First-principles data

CuClI (100) [P-1], 8.1 Å film by DFT (PBEsol) => specific surface energy 0.26 J/m²
ScAgSn [P63mc], (10-10) surface, 3.9 Å film by DFT-LDA (remark: doubtful: it includes the strain energy of another functional's geometry) => specific surface energy 1.51 J/m²
ScAuSn [P63mc], (10-10) surface, 15.7 Å film by DFT (PBEsol) => specific surface energy 1.50 J/m²
MgCN2 (010) [Pnma], 8.1 Å film by DFT (PBEsol) => specific surface energy 0.77 J/m²
Ba3Al4 (100) [Immm], 11.4 Å film by DFT (PBEsol) => specific surface energy 0.73 J/m²
Y4CN (110) [Imma], 10.0 Å film by r2SCAN meta-GGA => specific surface energy 0.98 J/m²
Ag2CrO2 (10-10) [P-3m1], 7.6 Å film by HSE06 hybrid DFT (remark: doubtful: it includes the strain energy of another functional's geometry) => specific surface energy 1.00 J/m²
Ba2CaNbO6 (010) [C2/m], 11.9 Å film by DFT-LDA (remark: doubtful: it includes the strain energy of another functional's geometry) => specific surface energy 1.15 J/m²
Mo2Co3Si4 [Imm2], (010) surface, 17.3 Å film by r2SCAN meta-GGA => specific surface energy 2.36 J/m²
GaAl4P2As3 (100) [Imm2], 7.9 Å film by PET-OMat-S (machine-learned potential) => specific surface energy 0.73 J/m²
Hf2Ru (110) [P4/mmm], 4.5 Å film by r2SCAN meta-GGA => specific surface energy 1.94 J/m²
ZrPd2Cu [Pmmn], (100) surface, 4.6 Å film by HSE06 hybrid DFT (remark: doubtful: it includes the strain energy of another functional's geometry) => specific surface energy 1.48 J/m²
Sc3CAs (100) [Cmcm], 7.1 Å film by DFT (PBEsol) => specific surface energy 1.75 J/m²
YbNi2Ge2 (100) [I4/mmm], 6.0 Å film by r2SCAN meta-GGA => specific surface energy 1.50 J/m²
SrCuGe (110) [I41md], 7.6 Å film by HSEsol (remark: doubtful: it includes the strain energy of another functional's geometry) => specific surface energy 0.90 J/m²
MgSc2Sn2 [P4/mbm], (100) surface, 11.1 Å film by r2SCAN+rVV10 => specific surface energy 1.33 J/m²
Zr2VC [P63/mmc], (11-20) surface, 6.4 Å film by r2SCAN+D3(BJ)-ATM (remark: doubtful) => specific surface energy 1.86 J/m²
Mn3B2 (101) [P4/mbm], 5.1 Å film by PET-OMat-S (machine-learned potential) => specific surface energy 3.10 J/m²
LaYGa2Al2 (11-20) [P-3m1], 8.6 Å film by DFT (PBEsol) => specific surface energy 1.30 J/m²
MgYPdAu (110) [F-43m], 11.9 Å film by DFT (PBEsol) => specific surface energy 1.10 J/m²
La2NiSn4 [Amm2], (110) surface, 6.4 Å film by HSE06 hybrid DFT (remark: doubtful: it includes the strain energy of another functional's geometry) => specific surface energy 0.86 J/m²
CuZnAs (110) [F-43m], 4.1 Å film by PET-OMAD-S (machine-learned potential) => specific surface energy 0.61 J/m²
Hg2SSe [I-42d], (110) surface, 10.6 Å film by DFT (PBEsol) => specific surface energy 0.23 J/m²
Pb3SnSe4 (100) [I4/mmm], 12.1 Å film by r2SCAN+rVV10 => specific surface energy 0.28 J/m²
Tl2HgSe2 (010) [Pbam], 17.1 Å film by HSE06 hybrid DFT => specific surface energy 0.17 J/m²
YGa3 [Pm-3m], (111) surface, 14.6 Å film by DFT-LDA (remark: doubtful: it includes the strain energy of another functional's geometry) => specific surface energy 1.16 J/m²
ScTiNi2 (110) [P4/mmm], 6.4 Å film by BEEF-vdW (remark: doubtful: it includes the strain energy of another functional's geometry) => specific surface energy 1.45 J/m²
VW3N4 (100) [Imm2], 7.1 Å film by HSE06 hybrid DFT (remark: doubtful: it includes the strain energy of another functional's geometry) => specific surface energy 2.23 J/m²
Ti4AgZn (110) [P4/mmm], 4.2 Å film by r2SCAN+SOC (remark: doubtful: it includes the strain energy of another functional's geometry) => specific surface energy 1.92 J/m²
InTaO3 [C2/m], (110) surface, 12.5 Å film by DFT (PBEsol) => specific surface energy 0.50 J/m²
Ti4GaGeN2 (11-20) [P-6m2], 7.5 Å film by HSE06 hybrid DFT (remark: doubtful: it includes the strain energy of another functional's geometry) => specific surface energy 2.09 J/m²
Ni3Si4 (001) [C2/m], 17.9 Å film by DFT (PBEsol) => specific surface energy 1.77 J/m²